First-principles data

We ran HSE06+D3(BJ) on the (001) NaCl-type BaSe surface (13.1 Å slab) and found that its calculated band-gap energy is 2.70 eV. In the lab, bulk BaSe (Fm-3m) shows a band gap of 3.7 eV.